Cu2O4Y(11-1) surface (space group C2/c) (outermost layer O, subsurface O and 3 Cu, from the bulk band edges) was studied in DFT (r2SCAN), where its ionization potential (IP) equals 6.82 eV. rock-salt PbSe(210) surface (outermost layer PbSe, subsurface PbSe, from the bulk band edges) was studied in hybrid DFT (HSE06), where its ionization potential (IP) equals 4.58 eV. Within r2SCAN+rVV10, AgClO4Pb4(001) surface (space group P4/n) (outermost layer half a plane of Cl, subsurface 4 Pb, from the bulk band edges) is found to have an ionization potential (IP) of 5.71 eV. Within r2SCAN+U, the (110) surface of MnGeO4 (space group Cmmm) (ending in O over Mn, from the bulk band edges) is found to have an ionization potential (IP) of 7.96 eV. Cu2O5S2Sc2Sr3(103) surface (space group I4/mmm) (outermost layer half a plane of Sr, subsurface S, from the bulk band edges) was studied in hybrid DFT (HSE06), where its ionization potential (IP) equals 4.15 eV. Within DFT (r2SCAN), the (112) surface of AgBiF4 (space group I41/amd) (ending in F over F and AgBi, from the bulk band edges) is found to have an ionization potential (IP) of 6.52 eV. B6GaO18ScSr6(31-42) surface (space group R-3) (outermost layer 2 O, subsurface Sr2B3O4, from the bulk band edges) was studied in DFT (r2SCAN), where its ionization potential (IP) equals 6.02 eV. Within DFT (r2SCAN), corundum-type In2S3(10-11) surface (outermost layer S, subsurface In, from the bulk band edges) is found to have an ionization potential (IP) of 6.86 eV. O5STi(021) surface (space group C2/c) (outermost layer half a plane of O, subsurface S, 2 O (out of O2S), half a plane of O, O, Ti (out of TiO) and TiO2, from the bulk band edges) was studied in hybrid DFT (HSE06), where its ionization potential (IP) equals 10.08 eV. The (001) surface of Cs3InP2 (space group P-1) (ending in Cs over Cs and P, from the bulk band edges) was studied in r2SCAN+rVV10, where its ionization potential (IP) equals 1.94 eV. The (100) surface of spinel MgRh2O4 (space group Fd-3m) (ending in half a plane of Mg over 2 O, from the bulk band edges) was studied in hybrid DFT (HSE06), where its ionization potential (IP) equals 5.37 eV. Within hybrid DFT (HSE06), Cl2Hg5O4(130) surface (space group Ibam) (outermost layer Cl (out of Hg2Cl), subsurface Cl, HgO2, 2 O, Hg, 2 Hg (out of Hg2Cl) and 2 Hg, from the bulk band edges) is found to have an ionization potential (IP) of 7.38 eV. Within DFT (r2SCAN), Cu3Er2RbS5(001) surface (space group Cmcm) (outermost layer half a plane of RbCuS, subsurface S, from the bulk band edges) (remark: 4f levels left out) is found to have an ionization potential (IP) of 3.90 eV. MgNiO3(100) surface (space group Pnma) (outermost layer 2 O, subsurface Mg, from the bulk band edges) was studied in hybrid DFT (HSE06), where its ionization potential (IP) equals 7.69 eV. Within hybrid DFT (HSE06), the (001) surface of Rb2Gd4Cu4S9 (space group C2/m) (ending in Cu over S, from the bulk band edges) is found to have an ionization potential (IP) of 5.28 eV. Experimentally, OZn (P63mc) has an ionisation energy of 8 eV (approximate). B1 OZn(100) surface (outermost layer OZn, subsurface OZn, from the bulk band edges) was studied in hybrid DFT (HSE06), where its ionization potential (IP) equals 6.02 eV.